DFT results

| formula | symmetry | system | theory | remark | result | lab value |
|---|---|---|---|---|---|---|
| Ge$_{2}$RuZr$_{2}$ | #127 | - | PBEsol | - | electronic DOS in a window of about ±0.2 eV centered on the Fermi energy 0.348 states/eV per atom; Voigt–Reuss–Hill shear modulus 82.78 GPa; Hill-averaged Young's modulus 213.5 GPa; elastic stiffness constant C$_{11}$ 248.1 GPa; elastic stiffness constant C$_{12}$ 169.1 GPa; elastic stiffness constant C$_{13}$ 114.0 GPa | - |
| Ge$_{3}$Ni$_{2}$O$_{8}$(110) slab | #12 | 9.8 Å thick | HSE06 | - | mean distance to the closest neighbouring atom 1.853 Å; film thickness measured between the outermost atomic centers 8.826 Å; minimum nearest-neighbour distance 1.710 Å | - |
| β-InSe | P63/mmc | sheet, 1 layer | LDA | - | cleaving energy 0.2 J/m^2 | - |
| MgO$_{8}$Sn$_{7}$ | #38 | ultrathin sheet, number of layers: 2 | SevenNet-0+D3(BJ) (machine-learned potential) | - | cleaving energy 0.4 J/m^2 | - |
| tetragonal GeS$_{2}$ | #122 | neutral interstitial xenon, supercell of 30 atoms | evGW0@r2SCAN | - | theoretical largest energy gap near the Fermi level 3.528 eV; theoretical energy separation between the highest filled and lowest empty states 3.528 eV | undoped GeS2 (phase not stated): band gap 3.4 eV |
| INTh | - | ultrathin sheet | r2SCAN+rVV10 | - | IP 6.3 eV | - |
| Sr2LaAg6 | P6/mmm | - | PBEsol | - | E$_{form}$ -0.2 eV/atom | - |
| Y4Cu2ZnGa | R-3m | neutral Ga-on-Y antisite (next to 4 Cu, 1 Ga and 3 Zn), 32-atom cell | r2SCAN+SOC | - | electronic DOS in a window of about ±0.4 eV centered on the Fermi energy 0.664 states/eV per atom | - |
| Bi$_{2}$S$_{4}$Sr | #63 | arsenic-on-sulfur substitution (next to 4 Bi), substitution level 1/16 | HSE06 | - | net magnetic moment of the simulation cell (spin only) 1 μ_B | - |
| ClSe$_{13}$Y$_{21}$ | #143 | - | PBEsol | - | electronic DOS in a window of about ±0.4 eV centered on the Fermi energy 0.718 states/eV per atom | - |
| Li2AgInCl6 | R3 | Sn substituting for In, 1 in 4 | HSE06 | doubtful | theoretical largest energy gap near the Fermi level 1.569 eV | - |
| FePt2Au | R-3m | (11-20) surface, 6.9 Å film | r2SCAN | - | magnetization M 1.0 Bohr magnetons per atom | - |
| MoReS$_{6}$Ti | #8 | ultrathin sheet, number of layers: 1 | HSE06+D3(BJ) | - | electronic DOS in a window of about ±0.2 eV centered on the Fermi energy 0.108 states/eV per atom | - |
| Cl$_{8}$Hg$_{2}$PdTl$_{2}$ | #12 | calcium-on-thallium substitution, substitution level 1/4 | TASK | doubtful | largest local spin magnetic moment μ$_{spin}$ 0.466 μ_B | - |
| AgAlO$_{4}$Si | #82 | gallium-on-silicon substitution, substitution level 1/5 | r2SCAN | - | net magnetic moment of the simulation cell (spin only) 1 μ_B; largest local spin magnetic moment μ$_{spin}$ 0.118 μ_B | - |
| HgNaPS$_{4}$(100) slab | #82 | 9.5 Å thick | HISS | doubtful: the cells may differ in a second way, such as a distortion that only some of them made, so their differences needn't come from the stated change | electron affinity 2.8 eV | - |
| thortveitite-type In$_{2}$O$_{7}$Si$_{2}$ | - | - | HSE06 | - | theoretical band gap E$_{g}$ 4.7 eV | - |
| scheelite-type CaMoO$_{4}$(001) slab | #88 | 8.5 Å thick | HSE06@PBE | - | electron affinity 3.3 eV | - |
| In$_{2}$PSb | #164 | neutral antisite indium on the phosphorus sublattice (site 2 of 2), 36-atom host supercell, chemical potentials taken from the elemental phases | r2SCAN+SOC | doubtful | ΔE$_{f}$ 0.7 eV | - |
| Sc2Ru3Co | R-3m | Ni substituting for Co, 1 in 4 | r2SCAN | - | substitution energy -0.3 eV | - |
| BaNb$_{4}$O$_{6}$ | #123 | - | LDA | - | electronic DOS in a window of about ±0.4 eV centered on the Fermi energy 0.283 states/eV per atom | - |
| Au$_{5}$CuMg$_{4}$ | #123 | lithium-on-magnesium substitution (8-fold site), substitution level 1/16 | rev-vdW-DF2 | doubtful: it includes the strain energy of another functional's geometry | substitution energy 0.0 eV | - |
| Ni5AuAgIn5 | Cm | Cu substituting for Ni (site 1 of 3), 1 in 15 | r2SCAN+rVV10 | - | electronic DOS in a window of about ±0.4 eV centered on the Fermi energy 0.464 states/eV per atom | - |
| Br$_{4}$RaSr | #166 | - | r2SCAN | - | cell parameter a 5.432 Å; cell length c 26.39 Å | - |
| B$_{3}$CsH$_{8}$ | #63 | neutral interstitial hydrogen, supercell of 72 atoms | DD-RSH-CAM | - | theoretical energy separation between the highest filled and lowest empty states 3.820 eV; net magnetic moment of the simulation cell (spin only) 1 μ_B; largest local spin magnetic moment μ$_{spin}$ 0.158 μ_B | - |
| AlAs$_{3}$Ga$_{3}$P(11$\bar{2}$0) slab | #156 | 9.9 Å thick | HSE06 | - | mean distance to the closest neighbouring atom 2.399 Å; film thickness measured between the outermost atomic centers 8.430 Å; minimum nearest-neighbour distance 2.296 Å | - |
| AuClO | #148 | phosphorus-on-oxygen substitution, substitution level 1/12 | PBEsol+D3 | - | net magnetic moment of the simulation cell (spin only) 1 μ_B; largest local spin magnetic moment μ$_{spin}$ 0.376 μ_B | - |
| Ge$_{2}$MnPdSr | #119 | neutral antisite manganese on the palladium sublattice, supercell of 25 atoms | MS2 | - | electronic DOS in a window of about ±0.4 eV centered on the Fermi energy 0.451 states/eV per atom; largest local spin magnetic moment μ$_{spin}$ 3.754 μ_B | - |
| Sc$_{4}$ZnZr | #123 | - | r2SCAN | - | electronic DOS in a window of about ±0.4 eV centered on the Fermi energy 1.191 states/eV per atom | - |
| Co$_{6}$Ga$_{4}$GeSn$_{3}$ | #5 | - | HSE06 | - | magnetization M 0.4 Bohr magnetons per atom | - |
| L21 AlCu$_{2}$Ti | - | tantalum-on-titanium substitution, substitution level 1/8 | optPBE-vdW | - | electronic DOS in a window of about ±0.4 eV centered on the Fermi energy 0.477 states/eV per atom | - |
| Bi$_{3}$InS$_{6}$ | #36 | neutral missing bismuth atom (site 1 of 2), 40-atom host supercell, chemical potentials taken from the elemental phases | PBEsol | - | ΔE$_{f}$ 3.8 eV | - |